First-principles data

Within PBEsol, Si grain-boundary diffusion in fcc Ir along the Σ5 (210)[001] symmetric tilt boundary (remark: the same calculation in r2SCAN missed its lab check) is found to have a ΔE$_{seg}$ (reference: most stable solute site in bulk Ir, negative = segregation favored) of -1.28 eV.
Vacancy-assisted gallium migration in ruthenium monosilicide in Pm$\bar{3}$m (on the Si sublattice, in a pair with one Si vacancy) was studied in RPBE on r2SCAN geometries (remark: not checked against measurements; activation energies built on it missed their lab check), where its migration barrier in all three dimensions equals 1.64 eV and its E$_{saddle}$,max (solute hops) − E$_{min}$ (solute–vacancy pair) equals 1.64 eV.
Within HSE06 + a hydrogenic model with r2SCAN's band mass, the point defect Y$_\text{Zn}$ in ordered ZnSe$_{0.25}$S$_{0.75}$ in P$\bar{4}$3m (alloy with an ordered atomic arrangement) (remark: the host's gap may be too narrow; this method missed its lab check) is found to have an E(0/+) - E$_{VBM}$ of 3.00 eV and an E$_{CBM}$ - E(0/+) of 0.03 eV.
V_O near the GeO$_{2}$/Ge(111) interface (distance to interface 1 = 2.3 Å, in a-GeO$_{2}$, Ge coordination number 2) was studied in TASK (remark: one site in one model; one charge is only metastable; the carrier is trapped on other atoms nearby; the same calculation in HSE06 missed its lab check), where its E$_{t}$ − E$_{v}$ (0/-2), Ge equals 1.19 eV.
An ordered monolayer of the amine C12H27N (R-NH2 → RNH2*, R = dodecyl) on wurtzite ZnO, clean (10$\bar{1}$0) surface (packing density 2.98 molecules/nm², 1 per supercell) was studied in r2SCAN+rVV10 on rev-vdW-DF2 geometries (remark: this kind of calculation missed its lab check; such changes were mostly too negative), where its work function change upon coating (vacuum level shift, no band bending) equals -2.03 eV.
Sc on Ce's site in ceria (CeO2) in Fm-3m (net spin 1 μB at charge 0 and 0 μB at charge -1) was studied in r2SCAN (remark: such values missed their lab check), where its effective vibrational energy ħΩ of the charge 0 state along the 0/-1 configuration coordinate equals 27 meV, its relaxation energy in charge state -1, from the equilibrium geometry of charge state 0 equals 1.12 eV, its Huang–Rhys factor in charge state -1, starting from the geometry of charge state 0 equals 31, its effective vibrational energy ħΩ of the charge -1 state along the 0/-1 configuration coordinate equals 33 meV and its full width at half maximum of the emission band at 0 K for electron capture at charge 0 equals 0.52 eV.
Within r2SCAN, a Zn atom (bonded to 4 O; 3.80 Å from the defect) at an O vacancy holding one H (charge -1; as H on metal; the missing O was bonded to 2 In, 1 Ga and 1 Zn; nearest metals Ga at 2.1 Å, In at 2.1 Å, Zn at 2.5 Å, In at 2.5 Å and In at 3.6 Å) in In-Ga-Zn oxide (amorphous, 3:2:1 metal atomic ratio) (remark: such values missed their lab check; a learned potential made the glass; metals trap two of the electrons, and in HSE06 such forms are almost never as stable as charge +1; includes a lasting rearrangement of the glass) is found to have a nuclear quadrupole coupling constant C_Q of ⁶⁷Zn of 35.7 MHz and an EFG tensor asymmetry of 0.51.
Within HSE06 + a hydrogenic model with r2SCAN's band mass, interstitial Ag in rhombohedral Bi2Te3 in R-3m (remark: a lower state may be missing; spin-orbit coupling matters here, and is left out; less sure for a partly filled d or f shell; this method missed its lab check) is found to have an E(0/+) - E$_{VBM}$ of 0.86 eV and an E$_{CBM}$ - E(0/+) of 0.00 eV.
Within LC-ωPBE-D3(BJ)/SMD//B3LYP-D4, Si-N bond scission by aqueous H$_{3}$PO$_{4}$ in Si(NH$_{2}$)$_{2}$F-NHSiH$_{3}$ (a model cluster for Si3N4) (with 6 extra explicit water molecules and 1 M etchant, via an associative route) (remark: this method missed its lab check; in ωB97M-V/SMD it lies below a neighboring minimum, so is no barrier from that side) is found to have a relative Gibbs energy of TS5 (H transfer, 25 °C, separated reactants = 0) of -75.5 kJ/mol.
An Al atom (bonded to 2 F at 1.78 to 1.92 Å and 3 O at 1.78 to 1.83 Å; bonded to the added F; 0.6 Å into the amorphous Al2O3 from the interface) at an O vacancy with added 2 F (charge 0; 0.9 Å into the amorphous Al2O3 from the interface) in a stack of a-Al$_{2}$O$_{3}$ on ($\bar{2}$01)-oriented β-Ga$_{2}$O$_{3}$ was studied in PBEsol ΔSCF on HSE06 geometries (remark: atoms' shifts narrowly missed their lab check; one small model of the interface; the glass has partly ordered; the frozen core made Al's shifts 12% off in test molecules), where its Al 2p core-level shift relative to the same atom in the defect-free structure equals 0.43 eV, its initial-state Al 2p binding energy shift relative to the same atom in the defect-free structure equals 0.33 eV and its core-hole screening contribution to the Al 2p shift with respect to the same atom in the absence of the defect equals 0.10 eV.
Within RPBE + harmonic transition-state theory on rescaled r2SCAN geometries and vibrations, B migration by the interstitial mechanism in Ru2Al3 in I4/mmm (in the slowest direction, along [001]) (remark: not checked against measurements) is found to have a log₁₀[D(100 °C)/(m² s⁻¹)] of -32.1, a log₁₀[D(400 °C)/(m² s⁻¹)] of -20.2, a log₁₀[D(800 °C)/(m² s⁻¹)] of -14.7, a diffusion E$_{a}$ (local Arrhenius slope, 400 °C) of 1.98 eV and a log10 of the diffusion pre-exponential factor D$_{0}$ (m²/s) at 400 °C of -5.5.
Within r2SCAN, H_i defect in amorphous In-Sc oxide, cation ratio In:Sc = 5:1 (Q = -1, μ$_{3}$-hydroxo, r(Sc–O) = 2.17, 2.26 Å, r(In–O) = 2.25 Å, shortest r(H···O′) = 1.73 Å) (remark: a learned potential made the glass; this method's wavenumbers just missed their lab check) is found to have a harmonic O–H bond-stretching wavenumber of 3085 cm-1, a d(O–H) of 0.996 Å and a q$_{Bader}$(H) of 0.58 e.
Within rev-vdW-DF2, the band of the Ge-B stretch of BH2 bonded to two Ge (the lower in wavenumber of 2 such; one mode per cell) at the reacting site after the step BH3(g) + H* → BH2* + H2(g) (at a surface Ge atom next to Ge) on H:Si(001)-2×1 (2.4 nm² per periodic cell) (remark: the product may have lower forms) is found to have an average bond length for the stretching mode of 2.206 Å.
SiHCl* dissociation to SiH* + Cl* on the Ti$_{5}$Si$_{3}$(0001) surface exposing both Si and Ti was studied in harmonic transition-state theory on optB88-vdW//rev-vdW-DF2 (remark: the same calculation in rev-vdW-DF2 missed its lab check on barriers; the program warned about an electronic state; no saddle, and the path may rise further), where its base-10 logarithm of the forward reaction rate constant in s⁻¹ at 200 °C equals 11.7, its base-10 logarithm of the forward reaction rate constant in s⁻¹ at 300 °C equals 11.9, its base-10 logarithm of the forward reaction rate constant in s⁻¹ at 400 °C equals 12.1 and its log10 of the reverse rate coefficient in s⁻¹ per surface site at 300 °C, for unit coverages of the reacting species equals 2.5.
An ordered monolayer of the alcohol C8H18O (R-OH → RO* + H*, R = octyl, H* on a surface anion) on bare Ga$_{2}$O$_{3}$(010) in its β phase (packing density 2.91 molecules/nm², 2 per supercell) was studied in optB88-vdW on rev-vdW-DF2 geometries (remark: not checked against measurements; the uncoated surface has a lower, rebuilt form; includes a rearrangement of the surface), where its grafting energy per molecule from the vapour onto the ungrafted surface (favourable when negative) equals -2.81 eV.
Within PBEsol, the band of the O-H stretch of hydrogen-bonded OH bonded to two Al (the lower in wavenumber of 2 such; one mode per cell) at the reacting site before the step O-SiMe3* + AlMe3 → O-AlMe2* + SiMe4 (earlier: SiMe3(NMe2) binds at O-H and loses NMe2 as HNMe2) on hydroxylated α-Al2O3(0001), with 15.3 bridging OH per nm² (1.4 nm² cell) (remark: such values missed their lab check in r2SCAN+rVV10) is found to have a harmonic frequency ω of 3423 cm-1.
Co(CH$_{2}$CHCH$_{2}$)(CO)$_{3}$_ad on the CoSi(100) facet terminated by both Co and Si and already bearing Cl adatoms at an areal density of 6.4 nm⁻² (slab cell with a surface area of 1.56 nm²) was studied in rev-vdW-DF2 (remark: this method missed its lab check on clean surfaces; the surface itself rearranges; the layer rearranges into a higher form than its reference, and a lower one may exist), where its adsorbate binding energy (negative = attractive) equals -0.64 eV.
Within ωB97M-V/C-PCM//B3LYP-D4, H$_{2}$O$_{2}$/NH$_{3}$-mediated oxidation of the Ge-Ge bond of GeH(GeH$_{3}$)(OH)-GeH$_{3}$ (cluster model for Ge) in water (extra explicit H2O: 3, etchant: 1 M and preassociated, oxidation: single-step) (remark: this method missed its lab check; ωB97M-V's barriers for Ge and SiGe are far above those from measured etch rates) is found to have a Δ‡G at 25 °C (greatest increase from the reactants or any preceding local minimum) of 108.5 kJ/mol and a log10 of the pseudo-first-order Eyring rate constant per bond in s⁻¹ at 25 °C and 1 mol/L preassociated etchant of -6.2.
the P21/c monoclinic phase of HfO$_{2}$ with La dopants on 6.25% of cation sites and V co-dopants on 6.25% (stress-free, Hf$_{28}$La$_{2}$V$_{2}$O$_{64}$ SQS supercell, one configuration) was studied in HSE06 on r2SCAN+rVV10 geometries (remark: not checked against measurements), where its HOMO energy relative to the polar Pca2_1 phase, anion-aligned equals 0.00 eV and its CBM relative to the polar Pca21 phase's CBM, anion-aligned equals 0.15 eV.
Within HSE06, Ge on Si's site near the interface of Si4O5N2 on Si(001) (1.4 Å into the amorphous Si4O5N2 from interface 2, at a site bonded to 1 N + 3 O) (remark: one site in one model; shallow levels aren't counted) is found to have a stable charge q for E$_{V}$ ≤ E$_{F}$ ≤ E$_{C}$ of Si of 0.00 e.
A C atom (bonded to 2 F, and to N and Al of the surface) of intact adsorbed CF2 on clean AlN(10$\bar{1}$0) (areal coverage of 1.08 per square nanometer) was studied in r2SCAN ΔSCF on r2SCAN+rVV10 geometries (remark: not checked against measurements; at best metastable, as a reacted form is lower), where its C 1s BE shift from C with 2 bonded F neighbors in CF$_{2}$ vapor equals -5.05 eV, its initial-state contribution to the C 1s core-level shift relative to C bonded to 2 F in gas-phase CF$_{2}$ equals -1.59 eV and its C 1s BE shift due to final-state effects, referenced to C with 2 bonded F neighbors in CF$_{2}$ vapor equals -3.46 eV.
orthorhombic antipolar HfO$_{2}$ (space group No. 61, Pbca) containing strontium on 6.25% of its cation sites and charge-balancing oxygen vacancies on 3.12% of its O sites (epitaxial constraint: polar phase (111), biaxial strain +2%, orientation of lowest energy for this phase, 1 SQS, Hf$_{30}$Sr$_{2}$O$_{62}$) was studied in PBEsol (remark: not checked against measurements), where its short lattice constant of the pseudocubic cell equals 5.060 Å, its middle pseudocubic lattice parameter equals 5.139 Å and its longest pseudocubic lattice constant equals 5.283 Å.
a C dangling bond (backed by three C) with added H near the interface of SiO2 on diamond(111) (0.9 Å into the diamond from interface 2) was studied in r2SCAN (remark: one site in one model; shallow levels aren't counted; a lower structure may be missing), where its stable charge across the gap of diamond equals 0.00 e.
The etch step (*O)SiF3 + HF(g) + HF(g) → *OH + HF(g) + SiF4(g) (HF breaking the last Si-O back bond, with a second HF as the proton's relay; once the site has reacted with 2 HF) on α-cristobalite SiO2(101) with 4.9 NH2 per nm² (1.63 nm² cell) was studied in RPBE//r2SCAN+rVV10 (remark: not checked against measurements; a proton is already shared or passed in the adsorbed state; other bonds change too; the surface is metastable, as it has a lower form), where its E$_{coads}$ (both molecules before reaction, negative when bound) equals -0.69 eV.